Computed values

monoclinic USc2NbC4 (P2/m, monoclinic)
functional: r2SCAN
bulk resistivity times mean free path along the axis where the product is largest: 24.1 ×10⁻¹⁶ Ω m²

InMo6S8 (R-3)
functional: r2SCAN
bulk resistivity times mean free path along the axis where the product is largest: 52.2 ×10⁻¹⁶ Ω m²